{"formula": "amorphous TaB2 with one Ta atom replaced by Re", "case": "averaged over sites", "xc": "r2SCAN meta-GGA", "remark": "not checked against measurements; a learned potential made the glass", "substitution energy with bulk Re and bulk Ta as reference states [eV]": 1.51}
{"formula": "one Rh-for-Al substitution 5.8 Å deep in RuAl(100) with Al termination", "xc": "RPBE on rescaled rev-vdW-DF2 geometries", "remark": "the same calculation in rev-vdW-DF2 missed its lab check on pure metals", "E_f(Rh_Al) with respect to solid Rh and Al [eV]": 2.14}
{"formula": "Sc in place of one Ti atom 0.6 Å below the Si/Ti-terminated C54-TiSi2(131) surface", "case": "axes a < b < c", "xc": "BEEF-vdW on rescaled rev-vdW-DF2 geometries", "remark": "the same calculation in rev-vdW-DF2 missed its lab check on pure metals", "E_f(Sc_Ti) with respect to solid Sc and Ti [eV]": 0.21, "segregation energy E_seg with respect to the same type of site at a depth of 4.6 Å (negative if this site is favoured) [eV]": -0.53}
{"formula": "Ni in place of one Ta atom 3.3 Å below the N-terminated ε-TaN(10-11) surface", "xc": "r2SCAN+rVV10 on rescaled rev-vdW-DF2 geometries", "remark": "the same calculation in rev-vdW-DF2 missed its lab check on pure metals", "substitutional formation energy referenced to ferromagnetic solid Ni and to solid Ta [eV]": 3.40}
{"formula": "Si-terminated tetragonal WSi2(112) with one W atom 5.1 Å below the surface replaced by H", "case": "H at the vacancy edge, cost of creating the vacancy included", "xc": "r2SCAN+rVV10 on rescaled rev-vdW-DF2 geometries", "remark": "the same calculation in rev-vdW-DF2 missed its lab check on pure metals", "ΔE_sub for H replacing W, gas-phase ½ H2 and solid W references [eV]": 3.59}
{"formula": "Rh at one Si site 4.5 Å deep in the Si-terminated hexagonal MoSi2(10-11) slab", "xc": "r2SCAN+rVV10 on rescaled rev-vdW-DF2 geometries", "remark": "the same calculation in rev-vdW-DF2 missed its lab check on pure metals", "E_f(Rh_Si) with respect to solid Rh and Si [eV]": 1.57}
{"formula": "amorphous Ni50Zr50 with one Ni atom replaced by Ga", "case": "averaged over sites", "xc": "RPBE on r2SCAN geometries", "remark": "not checked against measurements; a learned potential made the glass; only 2 sites gave a value", "substitution energy with bulk Ga and bulk Ni as reference states [eV]": 0.11}
{"formula": "one Nb-for-Si substitution 5.6 Å deep in ZrSi2(021) with Si termination", "case": "cell axes ordered c < a < b, Nb displaced from the lattice site after relaxation", "xc": "rev-vdW-DF2", "remark": "this method missed its lab check on pure metals", "E_f(Nb_Si) with respect to solid Nb and Si [eV]": 1.72}
{"formula": "Zn substituting for one N atom in the outermost layer of the TiN(100) surface", "case": "Zn displaced from the lattice site after relaxation", "xc": "BEEF-vdW on rescaled rev-vdW-DF2 geometries", "remark": "the same calculation in rev-vdW-DF2 missed its lab check on pure metals; run without spin, though it may be magnetic", "substitutional energy of Zn in place of N (Zn from bulk Zn, N to NH3 gas − 3/2 H2) [eV]": 2.25, "segregation energy E_seg with respect to the same type of site at a depth of 4.3 Å (negative if this site is favoured) [eV]": -3.95}
{"formula": "Zn-doped Ru(10-11) (one substitutional dopant, site 2.3 Å below the surface)", "xc": "r2SCAN+rVV10 on rescaled rev-vdW-DF2 geometries", "remark": "the same calculation in rev-vdW-DF2 missed its lab check on pure metals", "E_f(Zn_Ru) with respect to solid Zn and Ru [eV]": 0.63, "segregation energy E_seg with respect to the same type of site at a depth of 4.4 Å (negative if this site is favoured) [eV]": 0.21}
{"formula": "H in place of one Al atom 2.2 Å below the Al/Rh-terminated RhAl(110) surface", "case": "H sits at the side of the vacancy, whose formation is included", "xc": "rev-vdW-DF2", "remark": "this method missed its lab check on pure metals", "ΔE_sub for H replacing Al, gas-phase ½ H2 and solid Al references [eV]": 2.85, "segregation energy E_seg with respect to the same type of site at a depth of 4.3 Å (negative if this site is favoured) [eV]": 0.01}
{"formula": "amorphous Ir45Ta55 with one Ir atom replaced by Sn", "case": "averaged over sites", "xc": "RPBE on r2SCAN geometries", "remark": "not checked against measurements; a learned potential made the glass; only 2 sites gave a value", "substitution energy with bulk Sn and bulk Ir as reference states [eV]": 1.45}